We ran r2SCAN meta-GGA on NbCo4Al (space group F-43m) (+1.5% uniaxial strain along [001], other dimensions held) and found that its density of states within about 0.2 eV of the Fermi energy is 1.188 states/eV per atom, its strain energy is 2.853 meV/atom and its stress along the uniaxial loading direction (positive for tension) is 4.967 GPa.
When L12 NbRu3 (space group Pm-3m) (+2% uniaxial strain along [001]) is calculated with r2SCAN meta-GGA, the density of states within about 0.2 eV of the Fermi energy is 1.055 states/eV per atom, the mean magnitude of the group velocity on the Fermi surface is 5.027 10⁵ m/s, the strain energy is 3.982 meV/atom and the stress along the uniaxial loading direction (positive for tension) is 4.681 GPa.
When tetragonal HfCu6Ga (space group P4/mmm) (on the lattice of HfRh6Ga) is calculated with DFT (PBEsol), the density of states within about 0.2 eV of the Fermi energy is 0.619 states/eV per atom.
We ran DFT (PBEsol) on trigonal Ta2CN (space group P3m1) (-2% biaxial strain in the (0001) plane) and found that its density of states within about 0.2 eV of the Fermi energy is 0.565 states/eV per atom, its mean magnitude of the group velocity on the Fermi surface is 3.712 10⁵ m/s, its strain energy is 8.923 meV/atom and its avg. in-plane stress (+ = tension) is -5.777 GPa.
When tetragonal TiSi (space group P4/mmm) is calculated with rev-vdW-DF2, the density of states within about 0.2 eV of the Fermi energy is 1.050 states/eV per atom.
We ran DFT (PBEsol) on tetragonal Nb7Pt (space group I4/mmm) and found that its density of states within about 0.2 eV of the Fermi energy is 0.792 states/eV per atom, its Voigt–Reuss–Hill shear modulus is 70.01 GPa, its VRH Young's modulus is 188.3 GPa, its single-crystal elastic constant C11 is 286.8 GPa, its single-crystal elastic constant C12 is 171.9 GPa and its single-crystal elastic constant C13 is 147.8 GPa.
When tetragonal SrPdGa3 (space group I4mm) (on the lattice of SrPdAl3) is calculated with AM05, the density of states within about 0.2 eV of the Fermi energy is 0.432 states/eV per atom.
When rhombohedral V4Mo (space group R-3m) (at 8 GPa) is calculated with TM, the density of states within about 0.2 eV of the Fermi energy is 1.358 states/eV per atom.
We ran HSE06 hybrid DFT on orthorhombic V3Au5 (space group Amm2) and found that its density of states within about 0.2 eV of the Fermi energy is 0.343 states/eV per atom, its degree of spin polarisation around E_F is 11.22 % and its largest local spin magnetic moment μ_spin is 2.824 μB.
When rhombohedral Ti3SeS5 (space group R3) is calculated with rev-vdW-DF2, the density of states within about 0.2 eV of the Fermi energy is 0.185 states/eV per atom.
When tetragonal Ti4NbC4 (space group I4/m) is calculated with HSE06 hybrid DFT, the density of states within about 0.2 eV of the Fermi energy is 0.316 states/eV per atom.
We ran HSE06 hybrid DFT on tetragonal TiRhCu2 (space group P4/nmm) and found that its density of states within about 0.2 eV of the Fermi energy is 0.445 states/eV per atom.
When Mo2Si (space group P4/nmm) is calculated with r2SCAN meta-GGA, the density of states within about 0.2 eV of the Fermi energy is 0.682 states/eV per atom, the direction-averaged ω_p is 4.066 eV, the ħω_p,ab is 4.700 eV, the Drude plasma energy ħω_p along the c axis is 2.326 eV, the ρ × λ (directional average) is 11.92 10⁻¹⁶ Ω m² and the (ρλ)_ab is 9.334 10⁻¹⁶ Ω m².
When tetragonal MgYLu2O (space group P4/mmm) is calculated with HSE06 hybrid DFT, the density of states within about 0.2 eV of the Fermi energy is 0.426 states/eV per atom.
We ran r2SCAN meta-GGA on cubic CaCd2La (space group Fm-3m) and found that its density of states within about 0.2 eV of the Fermi energy is 0.644 states/eV per atom, its mean magnitude of the group velocity on the Fermi surface is 5.040 10⁵ m/s, its Voigt–Reuss–Hill shear modulus is 23.93 GPa, its VRH Young's modulus is 60.62 GPa, its single-crystal elastic constant C11 is 63.52 GPa and its single-crystal elastic constant C12 is 33.14 GPa.
We ran HISS on orthorhombic WMoIrCo (space group Pmmm) (+2.4% biaxial strain in the (001) plane, other dimensions held) and found that its density of states within about 0.2 eV of the Fermi energy is 0.354 states/eV per atom, its mean magnitude of the group velocity on the Fermi surface is 8.093 10⁵ m/s, its strain energy is 37.02 meV/atom and its avg. in-plane stress (+ = tension) is 17.32 GPa.